Calculated properties

When VTi2Si3C6 [P3m1] (+2% uniaxial strain along [11-20], other dimensions held) is calculated with r2SCAN, the mean distance to the nearest neighbour is 1.929 Å, the shortest distance from Si to its first shell of neighbours is 1.891 Å and the longest distance from Si to its first shell of neighbours is 1.945 Å.